Q: What does DFT-LDA give for rhombohedral Ga$_6$ScAlO$_{12}$ (#148) (remark: doubtful: it includes the strain energy of another functional's geometry)?
A: The energy of mixing ΔE$_{mix}$ (reference states: Ga$_3$ScO$_6$ and Ga$_3$AlO$_6$, both in space group R$\bar{3}$) is -6.817 meV per atom.